DFT results

Compound; Space group; Case; Method; E_strained − E_unstrained [meV per atom]; Direction-averaged in-plane stress σip (positive for tension) [GPa]
ordered Sn0.75Si0.25O2; R-3, no. 148; ε_biax = -1.5% in the (10-10) plane; PBE; 6.664; -6.639